AlF3 (amorphous), ligand transfer F* + Sn(acac)2 → acac* + SnF(acac), which hands acac to a top Al atom (originally bonded to 5 F), 1.39 nm² cell by ωB97M-V//r2SCAN+rVV10 (remark: not checked against measurements; one site of one small amorphous model) → pre-reaction adsorption energy, negative for a bound state -2.36 eV, overall reaction energy, separated reactants to separated products -0.64 eV, ΔE from separated reactants to adsorbed products, prior to desorption -1.38 eV, desorption energy of the volatile product 0.73 eV
non-crystalline Al2O3 layer over a non-crystalline InGaZn4O7 underlayer, O atom (bonded to 3 Al at 1.81 to 2.02 Å; 4.3 Å from the defect's centre; 5.2 Å into the amorphous Al2O3 from the interface) at an O vacancy (charge +2; 5.1 Å into the amorphous Al2O3 from the interface) in a stack by HSE06 ΔSCF (remark: atoms' shifts narrowly missed their lab check; one small model of the interface; includes a wider rearrangement of the stack) → O 1s chemical shift from the average binding energy in the bulk-like region of the amorphous Al2O3 in the absence of the defect 0.76 eV
H-covered Si0.5Ge0.5(100) surface (2×1, 1 H on each dimer atom), etch step (*Ge)(*Si)(*SiH)GeF + HF(g) + H2O(g) → (*Ge)(*Si)GeF2 + *SiH2 + H2O(g) (HF breaking the Ge-Si dimer bond, with H2O as the proton's relay), at the Ge that starts bonded to F at 1.77, Si at 2.40, Si at 2.46 and Ge at 2.44 Å, whose 2.46 Å bond breaks, 1.22 nm² cell by r2SCAN+rVV10 (remark: one random arrangement of the alloy) → newly formed Ge–F bond distance in the product state 1.75 angstrom, newly formed Si–H bond distance in the product state 1.48 angstrom
amorphous 1:1:2 indium-gallium-zinc oxide, Zn atom (bonded to 4 O; 3.64 Å from the defect) at an O vacancy (charge 0; the missing O was bonded to 1 Ga and 2 Zn; nearest metals Zn at 1.6 Å, Ga at 1.6 Å, Zn at 2.1 Å, Zn at 3.3 Å and Ga at 3.3 Å) by LAK on r2SCAN geometries (remark: such values missed their lab check; a learned potential made the glass; includes a lasting rearrangement of the glass) → ⁶⁷Zn quadrupole coupling C_Q (eQV_zz/h) 46.5 MHz